* Pr₂Ta₂O₉ (#12): PBEsol net magnetization 0.15 μ_B/atom
* EuSrSe2 (P4/mmm): LDA net magnetization 1.74 μ_B/atom
* Fe₃Co₂Ni₇ (#25), +2.4% biaxial strain in the (001) plane: PBEsol net magnetization 1.33 μ_B/atom
* CdCl2-type cobalt chloride (#166), -2.25% biaxial strain in the (0001) plane: r2SCAN net magnetization 1.00 μ_B/atom
* Sr₂RuTaO₆ (#123), +1.6% biaxial strain in the (001) plane: PBEsol net magnetization 0.10 μ_B/atom
* Co (Fm-3m), -1.5% uniaxial strain along [110]: LDA net magnetization 1.57 μ_B/atom; vs experimental value: unstrained Co (fcc, Fm-3m): saturation moment per atom 1.7 μB (approximate value)
* Co₂V₄O₁₃ (#12): r2SCAN net magnetization 0.00 μ_B/atom
* CsNa7Mn2O6 (C2/m): r2SCAN net magnetization 0.00 μ_B/atom
* MgMnO3 (R-3): PBE (remark: not the ground state) net magnetization 0.60 μ_B/atom
* Ru₃Co (#187): r2SCAN net magnetization 0.39 μ_B/atom
* CdCuV₂O₇ (#5): r2SCAN net magnetization 0.09 μ_B/atom
* Li₆FeB₄O₁₀ (#2): r2SCAN net magnetization 0.19 μ_B/atom